First-principles data

Formula; Symmetry; Method; Mean density of states in a window of roughly ±0.2 eV centred on EF [states/eV per atom]
GeNi₃PtSi₃; Pm; GGA-PBE; 0.294
RhRu; C2; LAK; 0.927